Calculated properties

We ran DFT (LDA) on Na<sub>2</sub>AlBC<sub>2</sub> (P-6m2) (at a pressure of 2 GPa) and found that its volume is 11 Å³/atom. We ran DFT-PBE on a two-dimensional crystal of BiScSe<sub>2</sub>Te (remark: doubtful) and found that its valence band maximum below the vacuum level is 5.4 eV.